Compound & Space group & System & Method & Remark & Result \\
\hline
amorphous HfO$_{2}$ slab (OH density 6.7 nm⁻²) after MoOCl$_{4}$ → MoOCl$_{3}$(ads) + Cl(ads) & - & H2 adsorbed, 1.19 nm² cell & transition-state theory on optB88-vdW//r2SCAN+rVV10 & not checked against measurements; one patch of a glass that a learned potential made; the precursor's own reaction is doubtful; the reference surface relaxed to a lower form & log10 of the rate constant of molecular desorption in s⁻¹ (150 °C) 11.9; log10 of the rate constant of molecular desorption in s⁻¹ (250 °C) 11.8; log10 of the rate constant of molecular desorption in s⁻¹ (350 °C) 11.7; log10 of the rate constant of molecular desorption in s⁻¹ (450 °C) 11.6 \\
clean Si0.75Ge0.25(001)-2×1, strained to the lattice of Si (−1.0%) & - & reaction AsH3(g) → AsH2* + H* (dissociative adsorption) at the two atoms of one dimer (bare Ge and bare Ge), 2.36 nm² cell & HSE06-D3(BJ)//r2SCAN+rVV10 & not checked against measurements; one random arrangement of the alloy & reaction energy (from the separated reactants to the product) -1.89 eV \\
an adlayer of CH3O on Si-terminated HfSi(210) (axes b < c < a) & - & 1.07 nm² cell & RPBE//rev-vdW-DF2 & not checked against measurements; the surface itself rearranges; at best metastable in rev-vdW-DF2; may be far too high, as forms that rebuild the surface were set aside & mean formation energy per adsorbate (12.2 per nm², against CH4(g), H2O(g) and H2(g)) 1.54 eV \\
the Ir2Si-terminated MnP-type IrSi(101) / 7.3 F atoms per nm² / Ir2Si-terminated MnP-type IrSi(101) junction & - & listed from the bottom up, close-packed rows parallel, the two leads twinned & r2SCAN & this method missed its lab check; an idealized interface; the parted faces rebuild; a lower structure may exist & work of separation (at the weakest cut) 2.07 J/m² \\
amorphous In-Ga-Zn-O (In:Ga:Zn = 1:3:2) & - & O atom (bonded to 2 Ga and 1 Zn; 2.83 Å from the defect) at interstitial H (charge -1; as H on metal; nearest metals Ga at 1.6 Å, Ga at 2.4 Å, Zn at 2.4 Å, Ga at 2.8 Å and Zn at 2.9 Å) & HSE06 on r2SCAN geometries & such values missed their lab check; a learned potential made the glass; usually not the lowest form at this charge; includes a lasting rearrangement of the glass & quadrupole coupling C_Q of ¹⁷O 4.41 MHz \\
HfH$_{2}$Cl⁻ + Cl dissociation channel of electron attachment to an isolated HfH$_{2}$Cl$_{2}$ molecule & - & - & CCSD(T)//ωB97X-D3(BJ) & not checked against measurements & thermochemical threshold energy at 0 K 4.62 eV \\
low-temperature Ni$_{3}$Sn$_{2}$ & - & r2SCAN structure, axes b < a < c & r2SCAN+SOC + Boltzmann transport with a constant mean free path & the same calculation in r2SCAN missed its lab check & apparent carrier density from the size of the mean Hall coefficient at 295 K 4.23 ×10²² cm⁻³; Hall mobility at 295 K per nm of mean free path 1.00 cm²/(V s) \\
clean Mo(110) & - & ordered monolayer of the alkyne C6H10 (R-C≡CH → RCC* + ½ H2, R = butyl) & optB88-vdW on rev-vdW-DF2 geometries & this kind of calculation missed its lab check & packing density with the lowest energy per molecule (out of 3.58, 4.09 and 4.77) 3.58 molecules/nm² \\
Zn at the coincidence interface of Ru(0001) with Al-terminated α-Al2O3(0001) & - & one solute atom per 0.76 nm², matched at 3:1 surface cells, rotated by 30°, Al2O3 strained by -1.6% and -1.6% & PBEsol & the same calculation in r2SCAN missed its lab check; an idealized interface, with no sites tried inside the Al2O3; the cell's two interfaces act on each other across the thin layer & Rice-Wang change in the work of separation per solute atom (negative if embrittling) (solute on the Ru fracture surface) -0.52 eV \\
formation of the ReO$_{3}$⁺/Cl⁻ ion pair in electron collisions with free ReO$_{3}$Cl molecules & - & - & CCSD(T)//ωB97X-D3(BJ) & not checked against measurements; some of this molecule's thresholds have a large triples correction & thermochemical threshold energy at 0 K 11.03 eV \\
LuNi & Pnma, no. 62 & r2SCAN structure, axes b < c < a & r2SCAN+SOC & - & ballistic conductance per area (across the (001) plane) 0.367 ×10¹⁵ S/m²; ballistic conductance per area (across the (100) plane) 0.524 ×10¹⁵ S/m²; ballistic conductance per area (across the (010) plane) 0.616 ×10¹⁵ S/m²; ballistic conductance per area (across the (110) plane) 0.628 ×10¹⁵ S/m²; ballistic conductance per area (across the (101) plane) 0.439 ×10¹⁵ S/m²; ballistic conductance per area (across the (011) plane) 0.533 ×10¹⁵ S/m² \\
fragmentation of adsorbed Al(CH$_{3}$)$_{3}$Cl into Al(CH$_{3}$)$_{2}$Cl and CH$_{3}$ adspecies on Al-terminated Al$_{3}$Ti(110) & - & - & optB88-vdW//rev-vdW-DF2 & this method puts whole depositions too far uphill; an adsorbate has partly split & reaction energy (each species adsorbed separately) -0.21 eV \\
amorphous SiO$_{2}$ with a monoclinic HfO$_{2}$(001) overlayer & - & mean line of the regular O atoms inside the amorphous SiO2 in a stack & PBEsol on HSE06 geometries & one small model of the interface & standard deviation over atoms of the initial-state O 1s shift 0.17 eV \\
gas-phase reaction AlH2Cl → AlH2 + Cl & - & - & r2SCAN-D4//PBE0-D3(BJ) & not checked against measurements & reaction enthalpy at 298 K 494.3 kJ/mol \\
SrGa$_{2}$H$_{2}$ & P$\bar{3}$m1, no. 164 & r2SCAN structure & HSE06 + Boltzmann transport with a constant relaxation time & the same calculation in r2SCAN missed its lab check on Hall coefficients for a constant mean free path; its Fermi surface is small, so slight doping could change this greatly; the mean Hall coefficient's sign depends on the scattering that is assumed & ordinary weak-field Hall coefficient at 295 K (negative if electron-like) (field along a) -63.1 ×10⁻¹⁰ m³/C; ordinary weak-field Hall coefficient at 295 K (negative if electron-like) (field along c) 713 ×10⁻¹⁰ m³/C; ordinary weak-field Hall coefficient at 295 K (negative if electron-like) (averaged over directions) 196 ×10⁻¹⁰ m³/C \\
N adlayer on the Al-terminated RuAl(100) surface & - & 1.07 nm² cell & RPBE//rev-vdW-DF2 & not checked against measurements; lies above a mixture of thinner and denser layers in rev-vdW-DF2 & mean formation energy per adsorbate (3.7 per nm², against N2(g)) -0.21 eV; mean formation energy per adsorbate (5.6 per nm², against N2(g)) -0.18 eV; mean formation energy per adsorbate (7.4 per nm², against N2(g)) -0.22 eV; mean formation energy per adsorbate (9.3 per nm², against N2(g)) -0.24 eV \\
Ir(111)-(2×2) with 0.25 ML of O in fcc sites & - & C atom (bonded to O and Mo; one of 4 alike) of intact adsorbed Mo(CO)6, coverage 0.98 per nm² & PBEsol ΔSCF on r2SCAN+rVV10 geometries & not checked against measurements; partly dissociated, with a bond stretched by over 18%; at best metastable, as a reacted form is lower; a bond of the surface opens & core-level C 1s binding-energy shift (relative to C bonded to O and Mo in gaseous hexacarbonylmolybdenum, after adding the adsorbate-free surface's work function) -1.57 eV \\
gaseous SiFI3 & - & name: fluorotriiodosilane & ωB97M-V without VV10//ωB97X-D3(BJ) & - & dipole moment 0.91 D \\
clean Ru(0001) & - & reaction Ru(tmm)(CO)3 → Ru(tmm)(CO)2* + CO* (Ru(tmm)(CO)3 = tricarbonyl(trimethylenemethane)ruthenium) at a full inhibitor layer of acetic acid (bound by AcOH → C2H3O2* + ½ H2; 7.6 per nm²), 1.57 nm² cell, gas at 10 Pa & transition-state theory on optB88-vdW//r2SCAN+rVV10 & not checked against measurements; a surface atom is drawn up, over an unknown barrier; from a constrained structure, not a true saddle; its electronic state is in doubt; other bonds change too; with estimated vibrations & log10 of the rate constant of the reaction from the adsorbed state in s⁻¹ (250 °C) -43.3 \\
one Bi atom on a free-standing octahedral (1T) HfSe$_{2}$ monolayer missing one Se atom from the upper face and a nearest Se atom from the lower face & - & - & RPBE on r2SCAN+rVV10 geometries & not checked against measurements; may not be converged; the empty opening is metastable; leaving the opening costs more & barrier to pass through the sheet from where it lands 1.55 eV \\
electron-impact cracking of HN$_{3}$ gas to N$_{2}$H⁺ + N + 2e⁻ & - & parent molecule: hydrazoic acid & CCSD(T)//ωB97X-D3(BJ) & - & thermochemical threshold energy at 0 K 12.44 eV \\
MoSi$_{2}$(10$\bar{1}$1) surface reaction CH$_{2}$CHCH* → CHCHCH* + H* (hexagonal crystal structure, Si-terminated slab) & - & - & rev-vdW-DF2 & this method missed its lab check & activation barrier from the adsorbed reactant 0.53 eV \\
the gas-phase reaction Ge(tBu)4 → Ge(tBu)3 + tBu & - & - & ωB97M(2)//PBE0-D3(BJ) & - & bond dissociation enthalpy at 298 K 269.8 kJ/mol \\
copper at a Σ5 (001) twist grain boundary in face-centered cubic rhodium & - & substituting for Rh, 2.77 solute atoms per nm² & LAK + Landauer transport & the same calculation in r2SCAN missed its lab check on pure metals' clean boundaries; may not be converged & specific resistance added to the clean boundary's 0.056 fΩ m²; specific resistance 0.431 fΩ m²; mean electron reflection probability 50.8 %; Landauer conductance per area 1.179 ×10¹⁵ S/m² \\
reaction TaH(g) → Ta(g) + H(g) & - & - & CCSD(T)//ωB97X-D3(BJ) & not checked against measurements; a ground state's spin is unsure; an atom's spin-orbit lowering may be too small & bond dissociation energy at 0 K 2.35 eV \\
La$_{2}$O$_{3}$ (0001) facet (hexagonal phase, hydroxylated with OH, rearranged) with Cl in place of OH at an areal density of 5.0 nm⁻² & - & 1.20 nm² cell & RPBE//r2SCAN+rVV10 & a rebuilt layer, which a real surface needn't reach & shift of the vacuum level from the unmodified surface (against the potential deep in the slab) 2.10 eV \\
bixbyite scandium sesquioxide & - & O-site vacancy, in its lowest form at each charge & HSE06 & the supercell may bias an open shell's anisotropy; not checked against measurements & change in formation energy at a hydrostatic volume change of -1.5% (charge +1, Fermi level at the valence band top) 8 meV; change in formation energy at a hydrostatic volume change of +1.5% (charge +1, Fermi level at the valence band top) -14 meV; change in formation energy at -2% biaxial strain in the (001) plane in the most favourable orientation (charge +1, Fermi level at the valence band top) 58 meV; change in formation energy at +2% biaxial strain in the (001) plane in the most favourable orientation (charge +1, Fermi level at the valence band top) 48 meV; change in formation energy at -1% strain under uniaxial stress along [110] in the most favourable orientation (charge +1, Fermi level at the valence band top) -1 meV; change in formation energy at +1% strain under uniaxial stress along [110] in the most favourable orientation (charge +1, Fermi level at the valence band top) -5 meV \\
amorphous SiO2 with 1.4 free OH per nm² & - & one impact of a neutral 25 eV Ar atom, incident along the normal, on a line that passes 0.34 Å from O 0.6 Å below the top and 1.46 Å from Si 1.2 Å below the top, slab at 0 K & r2SCAN molecular dynamics & one trajectory, not a mean; a learned potential made the glass & greatest depth of the Ar (below the host's highest atom, negative above it) 2.43 Å; closest approach of the projectile to any H atom 2.76 Å; closest approach of the projectile to any O atom 1.66 Å; closest approach of the projectile to any Si atom 2.01 Å \\
SiO$_{2}$ on the (001) surface of relaxed Si$_{0.5}$Ge$_{0.5}$ & - & Si atom (bonded to 4 O at 1.60 to 1.62 Å; 6.0 Å into the amorphous SiO2 from the interface) in a stack & PBEsol ΔSCF on HSE06 geometries & atoms' shifts narrowly missed their lab check; one small model of the interface; the alloy is an ordered stand-in; the frozen core made Si's shifts 12% too large in test molecules; includes this model's interface dipole & core-level Si 2p binding-energy shift (relative to the mean line inside the Si0.5Ge0.5) 3.83 eV; initial-state part of the Si 2p shift (relative to the mean line inside the Si0.5Ge0.5) 1.37 eV; final-state (screening) part of the Si 2p shift (relative to the mean line inside the Si0.5Ge0.5) 2.46 eV \\
gaseous HfMeF & - & name: fluoro(methyl)hafnium & ωB97M-V//ωB97X-D3(BJ) & - & Hf 5d share of the extra electron's orbital in the relaxed anion 89 %; share of the extra electron's orbital in the relaxed anion that lies outside the free atoms' occupied shells 9 %; root-mean-square radius of the extra electron's orbital in the relaxed anion 1.7 Å \\
the gas-phase reaction SiH3(OAc) → SiH3 + OAc & - & - & r2SCAN-D4//PBE0-D3(BJ) & not checked against measurements & bond dissociation enthalpy at 298 K 427.0 kJ/mol \\
amorphous InGaZnO4 (cooled at 3 K/ps) & - & O atom (bonded to 2 In and 2 Zn at 2.03 to 2.14 Å), defect-free, quenched sample 1 & r2SCAN & such values missed their lab check; a learned potential made the glass; the sign means little, as η is near 1 & quadrupole coupling C_Q of ¹⁷O 1.43 MHz; field-gradient asymmetry η 0.98 \\